Computed values

At the r2SCAN level, tetragonal Sc₂Sb [I4/mmm] shows a spin-wave stiffness of 405 meV Å² and an A_ex of 3.2 pJ/m. At the HSE06 with spin–orbit coupling level, holes in monoclinic Cu₃GaAl₂Se₆ [C2] shows a highest power factor normalised by the relaxation time at 600 K of 32 ×10¹⁰ W/(m K² s) and a highest power factor normalised by the relaxation time at 900 K of 54 ×10¹⁰ W/(m K² s). At the r2SCAN level, the 197Au Mössbauer spectrum of tetragonal CrAuSn₄ [P4/mcc] shows a quadrupole splitting (QS) at the Au site of 0.57 mm/s, a V_zz(Au) of 5.34 ×10²¹ V/m² and an EFG asymmetry parameter η at the Au site of 0.00. At the G0W0@r²SCAN, plus r²SCAN's shift by spin-orbit coupling level, CsVO3 [Pbcm] (on the r2SCAN structure) shows a calculated band gap of 5.45 eV. In experiments on CsVO3 (Pbcm), the optical gap is 3.37 eV (powder, indirect transition, Tauc plot). According to r²SCAN+rVV10, the 197Au Mössbauer spectrum of orthorhombic KAuPaTe₃ [Cmcm] has a quadrupole splitting (QS) at the Au site of -0.54 mm/s, a V_zz(Au) of -5.12 ×10²¹ V/m² and an EFG asymmetry parameter η at the Au site of 0.06. At the r2SCAN level, cubic CsNa₄Au₃F₁₂ [Im3̄] shows a V_zz(Au) of -4.53 ×10²¹ V/m². At the r²SCAN+rVV10 level, monoclinic C₁₅H₁₃HgNOS₂ [Cc] shows an absolute value of the nuclear quadrupole coupling constant of mercury of 765 MHz and a highest-frequency Hg NQR line of 388 MHz. At the r2SCAN level, orthorhombic YCoIr [Imma] shows an EFG asymmetry parameter η at the Y site of 0.09 and an EFG asymmetry parameter η at the Co site of 0.48. According to HSE06, a N substitutional on Sb in half-Heusler YPdSb has an E(0/-) - E_VBM of 0.08 eV and an E_CBM - E(0/-) of 0.35 eV. At the r2SCAN level, a random alloy of Gd₂.₆₆₇Y₀.₃₃₃GaO₆ [Cmc2₁] shows a mean abs. μ_spin in Gd spheres of 6.84 Bohr magnetons. According to r²SCAN with spin–orbit coupling, electrons in orthorhombic TaNiTe₅ [Cmcm] (remark: The undoped crystal's own electrons and holes change the coefficient by 10 μV/K or more up to 10²⁰ per cm³ at 300 K, up to 10²⁰ at 600 K and up to 10²¹ at 900 K, and the second set's often at heavier doping and lower temperature too. Those values hang on the overlap, and on giving electrons and holes the same relaxation time. r2SCAN can close a real gap. HSE06 gives these bands no gap) has an absolute Seebeck coefficient S(T = 600 K) at doping level N = 1e+18 cm⁻³ of -4 μV/K, an absolute Seebeck coefficient S(T = 600 K) at doping level N = 1e+19 cm⁻³ of -4 μV/K and an absolute Seebeck coefficient S(T = 600 K) at doping level N = 1e+20 cm⁻³ of -3 μV/K. At the r2SCAN level, hexagonal Sc₆NiSn₂ [P6̄2m] shows a spin-wave stiffness of 635 meV Å² and an A_ex of 4.9 pJ/m. According to r²SCAN with HSE06 band edges, interstitial H in orthorhombic Ba₄RhSbO₈ [Cmmm] (in the growth environment that most promotes this defect) (remark: further charges may be stable) has a defect formation energy E^f for a mid-gap Fermi level of 0.40 eV. According to r²SCAN+rVV10, orthorhombic KHgPuSe₃ [Cmcm] has a V_zz(Hg) of -19.1 ×10²¹ V/m² and an EFG asymmetry parameter η at the Hg site of 0.40. According to r²SCAN with spin–orbit coupling, Mo2Fe3Si [P63/mmc] has a Fe orbital moment for magnetization along the a axis of 0.063 Bohr magnetons and a Si orbital moment for magnetization along the a axis of -0.002 Bohr magnetons. At the r2SCAN level, tetragonal Ca₂Ag₃AuGa₄ [P4̄m2] shows a V_zz(Au) of 1.95 ×10²¹ V/m² and an EFG asymmetry parameter η at the Au site of 0.00.